Computed values

* clean Pt(111) surface, MoO2Cl2 adsorbed on a full inhibitor layer of acetic acid (bound by AcOH → C2H3O2* + ½ H2; 7.2 per nm²), 1.67 nm² periodic slab model: r2SCAN+rVV10 shortest distance from the molecule's Mo to an inhibitor's H 3.30 Å, height of the precursor's Mo above the undisturbed layer's top heavy atom 3.3 Å, net Bader charge of the adsorbed molecule -0.38 e
* clean (111) face of CoSi₂ exposing a Si-Co-Si triple layer, MoO2Cl2 adsorbed on a full inhibitor layer of (dimethylamino)trimethylsilane (bound by SiMe3(NMe2) → SiC5H14N* + H*; 2.7 per nm²), 1.10 nm² periodic slab model: r2SCAN+rVV10 (remark: it binds more strongly between the inhibitors) shortest distance from the molecule's Mo to an inhibitor's H 3.32 Å, height of the precursor's Mo above the undisturbed layer's top heavy atom 1.5 Å, net Bader charge of the adsorbed molecule -0.23 e
* amorphous SiO2 with 4.1 OH per nm², MoO2Cl2 adsorbed on a full inhibitor layer of phenol (bound by phenol + OH* → C6H5O* + H2O; 4.1 per nm²), 1.45 nm² cell: r2SCAN+rVV10 (remark: one patch of a glass that a learned potential made; the slab has a lower form) shortest distance from the molecule's Mo to an inhibitor's H 3.19 Å, height of the precursor's Mo above the undisturbed layer's top heavy atom -0.5 Å, net Bader charge of the adsorbed molecule -0.02 e